Compound & Space group & Case & Method & Remark & Result & measured \\
\hline
2H-GaP & - & +2.4% uniaxial strain along [11-20], other dimensions held & GGA-PBEsol & doubtful & static ε$_r$ 12.7 & unstrained GaP (cubic, F-43m): static permittivity = 11.1 \\
orthorhombic InGa$_2$N$_3$ & Imm2 & - & GGA-PBEsol & without LO-TO splitting & top zone-centre optical mode 650 cm^-1 & - \\
GeSb2S2Te2 & Imm2 & - & PET-OMat-S (machine-learned potential) & without LO-TO splitting & top zone-centre optical mode 299 cm^-1 & - \\
rhombohedral SbFe$_3$O$_6$ & R3 & - & GGA-PBEsol & - & volumetric mass density 6.002 g/cm^3; nearest-neighbor distance averaged over all atoms 1.980 Å; unit-cell parameter a 5.128 Å; unit cell dimension c 14.04 Å; average nearest-neighbor distance at the 6-coordinate Sb site 2.065 Å & - \\
hexagonal TaN & P6$_3$/mmc & - & GGA-PBE & without LO-TO splitting & top zone-centre optical mode 652 cm^-1 & - \\
rhombohedral Mg$_5$ZnSe$_6$ & R3 & - & r2SCAN+D4 & - & harmonic mean of the directional hole effective masses 0.565 m_0 & - \\
L12 LiAl$_3$ & - & - & r2SCAN meta-GGA & - & electronic density of states near the Fermi level (within about 0.2 eV) 0.298 states/eV per atom; Fermi velocity averaged over the Fermi surface 12.24 10⁵ m/s & - \\
monoclinic Cd$_3$MnFeO$_5$ & Cm & - & PBE+U & - & net spin moment 0.00 μ_B/atom & - \\